Calculated properties

GdRuO<sub>3</sub> [#62] | DFT (r2SCAN) | magnitude of the Ru quadrupole coupling constant: 133 MHz | highest ν<sub>NQR</sub>(Ru): 37.1 MHz
Rb<sub>2</sub>CuFeSe<sub>4</sub> [#70] | r²SCAN+rVV10 | magnitude of the Cu quadrupole coupling constant: 2.58 MHz | highest ν<sub>NQR</sub>(Cu): 1.34 MHz | V<sub>zz</sub> at the Fe nucleus: -0.24 ×10²¹ V/m² | asymmetry parameter η of the Fe EFG tensor: 0.24 | V<sub>zz</sub> at the Se nucleus: -17.0 ×10²¹ V/m² | asymmetry parameter η of the Se EFG tensor: 0.92
C<sub>7</sub>H<sub>13</sub>ClN<sub>2</sub>O [#2] | r²SCAN+rVV10 | magnitude of the Cl quadrupole coupling constant: 5.97 MHz | highest ν<sub>NQR</sub>(Cl): 3.12 MHz
CaPdCuAs<sub>2</sub> [#119] | DFT (r2SCAN) | magnitude of the Cu quadrupole coupling constant: 0.245 MHz | highest ν<sub>NQR</sub>(Cu): 0.122 MHz | V<sub>zz</sub> at the As nucleus: 16.1 ×10²¹ V/m² | asymmetry parameter η of the As EFG tensor: 0.09 | magnitude of the As quadrupole coupling constant: 121 MHz | highest ν<sub>NQR</sub>(As): 60.6 MHz
BaMnF<sub>5</sub> [#19] | r²SCAN+U | magnitude of the Mn quadrupole coupling constant: 44.8 MHz | highest ν<sub>NQR</sub>(Mn): 13.2 MHz
CaN<sub>2</sub>Cl<sub>2</sub> [#12] | r²SCAN+rVV10 | magnitude of the N quadrupole coupling constant: 5.66 MHz | highest ν<sub>NQR</sub>(N): 4.25 MHz | V<sub>zz</sub> at the Cl nucleus: -1.80 ×10²¹ V/m² | asymmetry parameter η of the Cl EFG tensor: 0.03 | magnitude of the Cl quadrupole coupling constant: 3.56 MHz | highest ν<sub>NQR</sub>(Cl): 1.78 MHz
Y<sub>3</sub>InS [#62] | r²SCAN+rVV10 | magnitude of the S quadrupole coupling constant: 1.37 MHz | highest ν<sub>NQR</sub>(S): 0.697 MHz
K<sub>3</sub>CrBrF<sub>6</sub> [#55] | r²SCAN+U | magnitude of the Br quadrupole coupling constant: 3.13 MHz | highest ν<sub>NQR</sub>(Br): 1.80 MHz
Ba<sub>2</sub>HfTiO<sub>6</sub> [#99] | DFT (r2SCAN) | magnitude of the Hf quadrupole coupling constant: 143 MHz | highest ν<sub>NQR</sub>(Hf): 30.6 MHz | V<sub>zz</sub> at the Ti nucleus: 2.98 ×10²¹ V/m² | asymmetry parameter η of the Ti EFG tensor: 0.00 | magnitude of the Ti quadrupole coupling constant: 17.8 MHz | highest ν<sub>NQR</sub>(Ti): 3.82 MHz
HfZr<sub>2</sub>N [#71] | DFT (r2SCAN) | magnitude of the Zr quadrupole coupling constant: 29.3 MHz | highest ν<sub>NQR</sub>(Zr): 8.51 MHz | V<sub>zz</sub> at the N nucleus: -1.69 ×10²¹ V/m² | asymmetry parameter η of the N EFG tensor: 0.21 | magnitude of the N quadrupole coupling constant: 0.835 MHz | highest ν<sub>NQR</sub>(N): 0.671 MHz
Rb<sub>2</sub>SrPuBr<sub>8</sub> [#2] | r²SCAN+U | magnitude of the Sr quadrupole coupling constant: 60.4 MHz | highest ν<sub>NQR</sub>(Sr): 9.58 MHz
Rb<sub>2</sub>Li<sub>2</sub>PuSe<sub>4</sub> [#12] | r²SCAN+rVV10 | magnitude of the Li quadrupole coupling constant: 0.050 MHz | highest ν<sub>NQR</sub>(Li): 0.025 MHz
Sr<sub>2</sub>CaGaO [#123] | r²SCAN+rVV10 | magnitude of the Ca quadrupole coupling constant: 7.22 MHz | highest ν<sub>NQR</sub>(Ca): 1.55 MHz | V<sub>zz</sub> at the Ga nucleus: 8.39 ×10²¹ V/m² | asymmetry parameter η of the Ga EFG tensor: 0.00 | magnitude of the Ga quadrupole coupling constant: 34.7 MHz | highest ν<sub>NQR</sub>(Ga): 17.4 MHz
Mg<sub>2</sub>ZnAl [#38] | DFT (r2SCAN) | magnitude of the Al quadrupole coupling constant: 7.31 MHz | highest ν<sub>NQR</sub>(Al): 2.16 MHz
Hf<sub>2</sub>ZrBi [#11] | DFT (r2SCAN) | magnitude of the Bi quadrupole coupling constant: 37.1 MHz | highest ν<sub>NQR</sub>(Bi): 6.11 MHz
Mg2Au6Zn [P42/mnm] | DFT (r2SCAN) | magnitude of the Zn quadrupole coupling constant: 7.84 MHz | highest ν<sub>NQR</sub>(Zn): 2.34 MHz